Simulation summary

Within PET-OMat-S (machine-learned potential), Ge<sub>2</sub>AsP (Aem2) (periodic 2/2 multilayer) is found to have a ΔE<sub>f</sub> of 0.07 eV atom⁻¹.

MoAs (I41md) was studied in mBEEF (remark: doubtful: it includes the strain energy of another functional's geometry), where its ΔE<sub>f</sub> equals -0.23 eV atom⁻¹.

Ni2MnFe (Pmmm) (3 + 3 superlattice) was studied in DFT-PBEsol (remark: doubtful), where its ΔE<sub>f</sub> equals -0.05 eV atom⁻¹.

Within DFT-PBEsol, CrCoAl (I4mm) is found to have an average volume per atom of 11.5 A^3/atom.

Within vdW-DF-cx, RuCoCuGa (P4mm) (remark: doubtful: it includes the strain energy of another functional's geometry) is found to have a ΔE<sub>f</sub> of 0.08 eV atom⁻¹.

CaMg2S3 (P-3m1) was studied in hybrid DFT (HSE06), where its a-axis lattice constant equals 3.789 Å, its unit cell dimension c equals 9.291 Å, its density ρ equals 2.657 g/cm3, its average distance from each atom to its closest neighbor equals 2.651 Å and its average distance d<sub>avg</sub> from S to the 6 nearest atoms equals 2.682 Å.

Au<sub>2</sub>InSn (P-6m2) (periodic 3/3 multilayer) was studied in DFT-PBEsol, where its average volume per atom equals 22.2 A^3/atom.

Mn<sub>2</sub>Mo<sub>2</sub>Fe (P4/m) (periodic 1/1 multilayer) was studied in SevenNet-l3i5 (machine-learned potential), where its average volume per atom equals 12.7 A^3/atom.

Within DFT-PBEsol, Be<sub>4</sub>IrAl (F-43m) is found to have a birefringence (n<sub>e</sub> − n<sub>o</sub>) of 0.000.

Ti<sub>4</sub>NiPt (P4/mmm) (periodic 1/1 multilayer) was studied in DFT (r2SCAN), where its D(E) averaged from about 0.4 eV below to about 0.4 eV above E<sub>F</sub> equals 0.735 states/eV per atom.

Within DFT-PBEsol, NbRuCoPt (Pmmm) is found to have an average volume per atom of 13.7 A^3/atom.

Within DFT (r2SCAN), Ba<sub>4</sub>GeP (P4/mmm) is found to have an a-axis lattice constant of 5.558 Å, a unit cell dimension c of 7.837 Å, a density ρ of 4.478 g/cm3, an average distance from each atom to its closest neighbor of 3.381 Å and an average distance d<sub>avg</sub> from Ge to the 8 nearest atoms of 3.431 Å.

Within PBEsol+D3, Cd2MgSe2Te (Imm2) is found to have a ΔE<sub>f</sub> of -0.60 eV atom⁻¹.

Within DFT (r2SCAN), ZrCrV<sub>4</sub>C<sub>2</sub> (Amm2) (periodic 1/1 multilayer) is found to have an average distance d<sub>avg</sub> from Cr to the 15 nearest atoms of 2.710 Å.

TiCo<sub>2</sub>Pt (P4/mmm) was studied in BEEF-vdW, where its D(E) averaged from about 0.4 eV below to about 0.4 eV above E<sub>F</sub> equals 0.911 states/eV per atom, its spin polarization near the Fermi level equals -63.16 % and its maximum spin magnetic moment on a single atom equals 1.128 μB.

VMnCr (Cmme) (periodic 2/2 multilayer) was studied in DFT-PBEsol, where its average volume per atom equals 11.4 A^3/atom.

Ti<sub>2</sub>GaZn<sub>3</sub> (R-3m) was studied in hybrid DFT (HSE06), where its ΔE<sub>f</sub> equals -0.29 eV atom⁻¹.

Fe3Al (Fm-3m) was studied in PBEsol+DMFT, where its max. long-lived d moment (PM state) equals 2.210 μB and its maximum instantaneous local moment of a d shell equals 2.538 μB.

Within r2SCAN-L, TiPtNiCd (I-4m2) is found to have a D(E) averaged from about 0.4 eV below to about 0.4 eV above E<sub>F</sub> of 0.724 states/eV per atom.

Within hybrid DFT (HSE06), SnSeS (Pc) (2 + 2 superlattice) is found to have a hole eff. mass (directional harmonic avg.) of 0.755 m0.

MgSnO<sub>3</sub> (Cmcm) was studied in G0W0+BSE, where its R(589 nm) equals 10.79 % and its n at 589 nm equals 1.979.

AlY3C (Pm-3m) was studied in MACE-MPA-0 (machine-learned potential), where its average volume per atom equals 23.0 A^3/atom.

LaCePt<sub>8</sub> (P4/mmm) (periodic 1/1 multilayer) was studied in DFT-PBEsol, where its compression modulus equals 180 GPa.

NiZnGa (P4<sub>2</sub>/mmc) was studied in r2SCAN+rVV10, where its D(E) averaged from about 0.4 eV below to about 0.4 eV above E<sub>F</sub> equals 0.358 states/eV per atom.